Computed values

When Cu2SiSe3 in Cc is calculated with r²SCAN, the electronic part of the relative permittivity at the r²SCAN level is 10.22.
When the (10-1) surface of ZrTi2O6 in C2/m is calculated with r²SCAN, the IP is 7.21 eV.
We ran r²SCAN on MgHgTe2 in I-42d and found that its bulk modulus K is 39 GPa.
We ran r2SCAN+rVV10 on Y3BiTe2 in P-3m1 and found that its formation energy is -1.42 eV per atom.
When Mg2CdTeO6 in R3 is calculated with HSE06, the computed min. direct gap is 3.95 eV.
When BaZrTeO6 in P-31c is calculated with HSE06, the computed min. direct gap is 4.66 eV and the computed E_gap with SO coupling is 4.65 eV.
When VW7(P2O7)8 in P-1 is calculated with r2SCAN+U, the density is 4.38 g/cm3 and the energy above the convex hull of competing phases is 3 meV per atom.
When wadsleyite (Mg2SiO4) is calculated with HSE06, the computed bandgap energy is 6.67 eV. In experiments on Mg2SiO4 (forsterite, Pnma), the band gap is 7.8 eV.
We ran r2SCAN+U on Y16Mo15O48Te in P-1 and found that its maximum on-site magnetic moment is 1.70 μB, its magnetic polarization J is 0.02 T and its energy advantage of parallel spin alignment over the best alternative arrangement is -48 meV per magnetic atom.
We ran r2SCAN+rVV10 on Ge4Se3S in Pmn21 and found that its mean atomic volume is 22.3 Å³/atom.
We ran r²SCAN on the BiInTe (10-10) surface in P-3m1 (remark: perhaps lowered by a distortion) and found that its surface energy per unit area is 0.42 J/m².
When beta′-Mg9Si5 is calculated with r²SCAN, the density is 2.20 g/cm3, the energy above the convex hull of competing phases is 70 meV per atom and the energy of cohesion is 2.89 eV per atom.
We ran G0W0 with spin-orbit coupling on chalcopyrite ZnSnP2 in I-42d and found that its computed bandgap energy is 1.69 eV. Experiment gives it a band gap of 1.45 eV (chalcopyrite, 300 K, direct, undoped).
When Ni3Cu7 in C2/m is calculated with r²SCAN, the formation energy is 0.04 eV per atom.
When BaYFe2O5 in Pmma is calculated with HSE06, the computed min. direct gap is 2.05 eV, the density is 5.96 g/cm3 and the energy above the convex hull of competing phases is 23 meV per atom.
We ran r2SCAN+rVV10 on the (10-10) surface of Y3GaN2 in P63/mmc and found that its surface energy per unit area is 1.26 J/m².
We ran HSE06 on ZrSn2O6 in P-31m and found that its net magnetic moment μ is 0.00 μB per atom.
We ran PBEsol on LaVGe3 in P6_3/mmc and found that its formation energy is -0.64 eV per atom.
We ran r²SCAN on Nb3Se4 in P6_3/m and found that its equilibrium crystal shape (ECS) elongation is 1.26, its particle flatness (Wulff model) is 1, its surface area fraction of the dominant form on the equilibrium crystal shape is 57 %, its average surface energy of the equilibrium crystal shape is 0.67 J/m², its ΔEf (5 nm particle) is -0.908 eV per atom and its equilibrium morphology sphericity is 0.93.
We ran r²SCAN on Ce5Ga2Ge in I4/mcm and found that its density is 7.05 g/cm3, its energy above the convex hull of competing phases is 13 meV per atom, its energy of cohesion is 4.25 eV per atom and its DOS at the Fermi level is 1.22 per eV per atom.
We ran r²SCAN on double perovskite Ba2NiMoO6 (element: O) and found that its O vacancy formation energy E_vac at the surface is 2.60 eV.
When NiIrO4 in P2/c is calculated with r²SCAN (remark: the magnetic order is undecided), the maximum on-site magnetic moment is 1.15 μB, the magnetic polarization J is 0.00 T and the magnitude of the spin polarization at the Fermi level is 0.00 %.
We ran r²SCAN on Cs at infinite dilution in TaNb2W2 in Cmcm and found that its enthalpy of solution of Cs is 7.13 eV, its enthalpy of solution of Cs at saturation is 7.13 eV and its volume change per Cs solute atom is 10.2 Å³.
We ran the study of a defect in DD-RSH-CAM (with r2SCAN+rVV10's lattice and size correction) on phosphorus at an interstitial site (P_i) in β-GaS and found that its donor ionisation energy EC − ED calculated with DD-RSH-CAM is 1.70 eV, its DD-RSH-CAM acceptor transition level of the defect relative to the valence band maximum is 1.18 eV and its deepest defect level from the nearest band edge (DD-RSH-CAM) is 1.18 eV.